DFT results

When Ru2HfSb (space group P4/mmm) is calculated with r²SCAN, the unscreened plasma energy of free electrons is 3.78 eV, the least unscreened plasma energy over polarisations is 2.74 eV, the lowest plasmon is 21.74 eV, the sunlight absorbed by an opaque piece is 50 %, the daylight through a 10 nm film is 21 % and the width of hyperbolic range is 0.07 eV.
When BaGeSi (space group Pmmm) is calculated with r²SCAN, the unscreened plasma energy of free electrons is 3.47 eV, the least unscreened plasma energy over polarisations is 2.55 eV, the lowest plasmon is 11.57 eV, the sunlight absorbed by an opaque piece is 58 %, the daylight through a 10 nm film is 37 % and the width of hyperbolic range is 0.00 eV.
We ran r2SCAN+U on Ba4Nb3VO12 (space group Im-3m) and found that its unscreened plasma energy of free electrons is 2.03 eV, its lowest plasmon is 0.69 eV, its width of clear window above plasmon is 0.34 eV, its sunlight absorbed by an opaque piece is 72 %, its daylight through a 10 nm film is 89 % and its mean interband ε2 from 800 to 2500 nm is 6.2.
We ran r²SCAN on Hf5PtZn4 (space group P4/mmm) and found that its unscreened plasma energy of free electrons is 2.95 eV, its least unscreened plasma energy over polarisations is 2.16 eV, its lowest plasmon is 15.94 eV, its sunlight absorbed by an opaque piece is 43 %, its daylight through a 10 nm film is 20 % and its width of hyperbolic range is 0.00 eV.